Simulation summary

intermetallic ScTi₄Cu₈Zn₃ [Pm3̄m] | DFT-PBEsol | ΔE_f: -0.12 eV/atom
Mo₃N₄ (molybdenum nitride) [R3̄m] | DFT-r2SCAN | ΔE_f: -0.46 eV/atom
Ac₅Ge₈ (actinium germanide) [Ama2] | DFT-HSE06 | ΔE_f: -0.76 eV/atom
Cs5AgS2 [P21/c] | DFT-r2SCAN | ΔE_f: -0.88 eV/atom
intermetallic MgCoAl [Imma] | DFT-PBEsol | ΔE_f: -0.21 eV/atom
intermetallic ReMn [P6̄m2], nonmagnetic calculation | DFT-r2SCAN | ΔE_f: 0.36 eV/atom
BaNi₂HfO₆ (barium nickel hafnium oxide) [Cm] | r2SCAN+U | ΔE_f: -2.31 eV/atom
Pt2TiO6 [Cmmm] | DFT-HSE06 | ΔE_f: -1.37 eV/atom
BiCoGaO4(O2) [Pnma] | r2SCAN+U+rVV10 | ΔE_f: -1.27 eV/atom
Ag₄Li₆Mg₅S₂₀Si₅ [Pc] | r2SCANh | ΔE_f: -1.15 eV/atom
Sr3AlWN5 [P21/c] | DFT-r2SCAN | ΔE_f: -1.08 eV/atom
PdGa₂O₃ (palladium gallium oxide) [R3m] | DFT-r2SCAN | ΔE_f: -1.41 eV/atom
SrFe₂O₅ (strontium iron oxide) [Pm] | r2SCAN+U | ΔE_f: -1.76 eV/atom
Sr₂MnO₃ (strontium manganese oxide) [Pnma] | DFT-r2SCAN | ΔE_f: -2.58 eV/atom
La3Ti4N8 [I4/mmm] | DFT-r2SCAN | ΔE_f: -1.73 eV/atom
RbDy₂AlO₅ (rubidium dysprosium aluminum oxide) [P2] | DFT-r2SCAN | ΔE_f: -3.33 eV/atom